DFT results

crystal & symmetry & system & method & trapping energy [eV] & level above valence band [eV] & distortion energy [eV] \\
\hline
Sc$_{11}$Nb$_{3}$O$_{24}$ & P1 & self-trapped hole polaron & r²SCAN & 0.74 & 1.94 & 1.20 \\